{"formula": "wurtzite AlN", "sg": "P63mc", "case": "Ag on Al's site, charge 0, spin 1, about C1 symmetry, nucleus: N with 3 Al at 1.87 to 1.89 Å and 1 Ag at 2.17 Å, with the most spin", "xc": "HSE06", "isotropic ¹⁴N hfcc [MHz]": 10.1, "axial part b of the ¹⁴N hyperfine interaction (A∥ = a_iso + 2b) [MHz]": 11.3, "C_Q(¹⁴N) [MHz]": 4.15, "η_EFG": 0.08, "spin density integrated over the atom's Voronoi cell [electrons]": 0.471, "PAW-sphere s spin population of the atom [electrons]": 0.013}
{"formula": "h-boron nitride", "case": "carbon-beryllium pair (C_B–Be_B), at the measured lattice, charge -1, spin 1/2, about Cs symmetry, nucleus: N with 1 C at 1.42 Å and 2 B at 1.44 to 1.48 Å, 1.42 Å from the atom with the most spin", "xc": "HSE06", "isotropic ¹⁴N hfcc [MHz]": -8.02, "axial part b of the ¹⁴N hyperfine interaction (A∥ = a_iso + 2b) [MHz]": 0.55, "C_Q(¹⁴N) [MHz]": 2.31, "η_EFG": 0.20, "spin density integrated over the atom's Voronoi cell [electrons]": 0.014, "PAW-sphere s spin population of the atom [electrons]": -0.003}
{"formula": "GaN (gallium mononitride)", "case": "gallium-site strontium, charge 0, spin 1/2, about Cs symmetry, nucleus: N with 3 Ga at 1.96 to 1.98 Å and 1 Sr at 2.32 Å, with the most spin", "xc": "r2SCAN on HSE06 geometries", "remark": "in a test radical the isotropic part was over 25% off the all-electron value", "isotropic ¹⁴N hfcc [MHz]": 49.2, "axial part b of the ¹⁴N hyperfine interaction (A∥ = a_iso + 2b) [MHz]": 34.0}